r2SCAN+rVV10 run on Sr-Ti co-doped h-BN-like AlN (4.17% Sr, 4.17% Ti of cation sites), constrained to be planar, zero external stress, random alloy modelled by one Al44Sr2Ti2N48 SQS finished: volume per cation site = 20.30 Å³, c/a ratio = 1.264
r2SCAN+rVV10 run on polar orthorhombic (Pca21) HfO2 with Ba on 3.12% of the cation sites and W on 3.12% of the cation sites, zero external stress, random alloy modelled by one Hf30BaWO64 SQS finished: volume per cation site = 33.61 Å³, mean polar displacement of the anions from their fluorite sites = 0.283 Å
r2SCAN+rVV10 run on polar orthorhombic (Pca21) HfO2 with Y on 12.5% of the cation sites and Mo on 6.25% of the cation sites, σ = 0, Hf26Y4Mo2O64 SQS (one configuration), lowest path found for P reversal of 32 f.u., no constraint on the path (remark: the saddle is unconfirmed) finished: volume per cation site (at the transition state) = 34.16 Å³, computed band gap (at the transition state) = 2.2 eV
r2SCAN+rVV10 run on Ca and Nb co-doped wurtzite GaN (8.33% and 4.17% of cation sites, respectively), zero external stress, random alloy modelled by one Ga42Ca4Nb2N48 SQS finished: volume per cation site = 23.73 Å³, c/a ratio = 1.611, mean internal parameter u = 0.3792
r2SCAN+rVV10 run on wz-ZnO with Ge and compensating vacancies on 4.17% and 4.17% of the cation lattice sites, respectively, σ = 0, Zn44Ge2O48 SQS (one configuration), lowest path found for P reversal of 48 f.u., no constraint on the path finished: volume per cation site (at the transition state) = 23.83 Å³, c/a ratio (at the transition state) = 1.603, computed band gap (at the transition state) = 1.2 eV
r2SCAN+rVV10 run on gadolinium-doped wurtzite GaN (33.3% of cation sites), Ga32Gd16N48 SQS (one configuration), (0001) film strained biaxially by -3%, homogeneous +P to -P or reverse switching through the layered hexagonal structure (remark: 4f levels left out) finished: volume per cation site (at the transition state) = 27.63 Å³, c/a ratio (at the transition state) = 1.772, computed band gap (at the transition state) = 1.2 eV
r2SCAN+rVV10 run on Mg+Si co-substituted Al0.75Sc0.25N in the zinc blende structure (cation site fractions: Mg 4.17%, Si 4.17%), zero external stress, random alloy modelled by one Al32Sc12Si2Mg2N48 SQS finished: volume per cation site = 22.68 Å³
r2SCAN+rVV10 run on Ca-doped antipolar orthorhombic Pbca HfO2 with 6.25% Ca on the cation sites and 3.12% charge-compensating O vacancies on the O sites, lattice-matched to the polar phase's (111) plane under +2% biaxial strain, own minimum-energy orientation, cation disorder from a single Hf30Ca2O62 SQS finished: volume per cation site = 34.08 Å³, mean in-plane stress (positive if tensile) = 7.6 GPa
r2SCAN+rVV10 run on wurtzite ZnO with Sn on 2.08% of the cation sites and compensating vacancies on 2.08% of the cation sites, stress-free, one quasi-random Zn46SnO48 cell, lowest unconstrained path found for polarization reversal in 48 formula units finished: volume per cation site (at the transition state) = 23.93 Å³, c/a ratio (at the transition state) = 1.592, computed band gap (at the transition state) = 0.9 eV
r2SCAN+rVV10 run on cadmium-doped wurtzite ZnO (25% of cation sites), (0001) film, equibiaxial strain +3%, one SQS realization (Zn36Cd12O48), lowest unconstrained path found for polarization switching in 48 f.u. finished: volume per cation site (at the transition state) = 25.71 Å³, c/a ratio (at the transition state) = 1.485, computed band gap (at the transition state) = 0.8 eV
r2SCAN+rVV10 run on polar orthorhombic (Pca21) Hf0.5Zr0.5O2 with Sc on 9.38% of the cation sites and V on 9.38% of the cation sites, cell relaxed to zero stress, single Hf13Zr13Sc3V3O64 SQS, all units switched together through Pbcm, oxygen penetrating the cation planes finished: volume per cation site (at the transition state) = 32.13 Å³, computed band gap (at the transition state) = 2.0 eV
r2SCAN+rVV10 run on cubic (B1) AlN with 2.08% cation-site Ca and 2.08% anion-site O substitution, zero external stress, random alloy modelled by one Al47CaN47O SQS finished: volume per cation site = 16.65 Å³
r2SCAN+rVV10 run on polar o-phase Hf0.5Zr0.5O2 (Pca21, No. 29) with anion-site fractions of 3.12% N and 3.12% F, zero stress, single Hf16Zr16O60N2F2 SQS, homogeneous polarization switching via the tetragonal phase finished: volume per cation site (at the transition state) = 33.60 Å³, computed band gap (at the transition state) = 4.4 eV
r2SCAN+rVV10 run on zinc blende AlN with Li on 4.17% of the cation sites and Hf on 8.33% of the cation sites, stress-free, one quasi-random Al42Hf4Li2N48 cell finished: volume per cation site = 21.62 Å³
r2SCAN+rVV10 run on La-doped antipolar orthorhombic Pbca HfO2 with 6.25% La on the cation sites and 1.56% charge-compensating O vacancies on the O sites, lattice-matched to the polar phase's (111) plane under -3% biaxial strain, own minimum-energy orientation, cation disorder from a single Hf30La2O63 SQS finished: volume per cation site = 32.39 Å³, mean in-plane stress (positive if tensile) = -13.3 GPa
r2SCAN+rVV10 run on antipolar orthorhombic (Pbca) HfO2 with Sc on 12.5% of the cation sites and compensating vacancies on 3.12% of the O sites, clamped to the polar phase's (111) plane at +2% biaxial strain, in its own lowest orientation, one quasi-random Hf28Sc4O62 cell finished: volume per cation site = 33.80 Å³, mean in-plane stress (positive if tensile) = 7.3 GPa
r2SCAN+rVV10 run on vacancy-compensated Ca-doped Pca2₁ ZrO2, Ca on 6.25% of cation sites and vacancies on 3.12% of O sites, uniform cation-plane-crossing switching path through Pbcm (oxygen crosses), (001) film, ε_biax = +2%, one quasirandom Zr30Ca2O62 cell (remark: the polar phase is strongly distorted) finished: volume per cation site (at the transition state) = 34.19 Å³, computed band gap (at the transition state) = 3.5 eV
r2SCAN+rVV10 run on Sn-substituted ZrO2 with the tetragonal P42/nmc structure and an Sn cation fraction of 6.25%, lattice-matched to the polar phase's (111) plane under -2% biaxial strain, own minimum-energy orientation, cation disorder from a single Zr30Sn2O64 SQS finished: volume per cation site = 33.60 Å³, mean in-plane stress (positive if tensile) = -2.6 GPa
r2SCAN+rVV10 run on Lu-doped antipolar orthorhombic Pbca Hf0.5Zr0.5O2 with 6.25% Lu on the cation sites and 1.56% charge-compensating O vacancies on the O sites, lattice-matched to the polar phase's (001) plane under 0% biaxial strain, own minimum-energy orientation, cation disorder from a single Hf15Zr15Lu2O63 SQS finished: volume per cation site = 33.68 Å³, mean in-plane stress (positive if tensile) = 1.6 GPa
r2SCAN+rVV10 run on Zn0.67Mg0.33O, layered hexagonal, buckling suppressed by constraint, Ca dopant on 4.17% of cation sites, zero external stress, random alloy modelled by one Zn30Mg16Ca2O48 SQS finished: volume per cation site = 22.58 Å³, c/a ratio = 1.257
r2SCAN+rVV10 run on wz-Zn0.67Mg0.33O with Sc and compensating vacancies on 4.17% and 2.08% of the cation lattice sites, respectively, σ = 0, Zn29Mg16Sc2O48 SQS (one configuration), lowest path found for P reversal of 48 f.u., no constraint on the path finished: volume per cation site (at the transition state) = 22.77 Å³, c/a ratio (at the transition state) = 1.355, computed band gap (at the transition state) = 2.1 eV
r2SCAN+rVV10 run on non-polar orthorhombic (Pbcn) Hf0.5Zr0.5O2 with Mg on 3.12% of the cation sites and W on 3.12% of the cation sites, stress-free, one quasi-random Hf15Zr15MgWO64 cell finished: volume per cation site = 36.44 Å³
r2SCAN+rVV10 run on (Ga, P):Hf0.5Zr0.5O2, antipolar orthorhombic Pbca, Ga/(all cations) = 3.12%, P/(all cations) = 3.12%, zero external stress, random alloy modelled by one Hf15Zr15GaPO64 SQS finished: volume per cation site = 33.29 Å³
r2SCAN+rVV10 run on zinc blende Zn0.67Mg0.33O doped with 4.17% Be on the cation sites, zero external stress, random alloy modelled by one Zn30Mg16Be2O48 SQS finished: volume per cation site = 22.91 Å³
r2SCAN+rVV10 run on zinc blende GaN with Mg on 16.7% of the cation sites and Sn on 16.7% of the cation sites, stress-free, one quasi-random Ga32Mg8Sn8N48 cell finished: volume per cation site = 24.24 Å³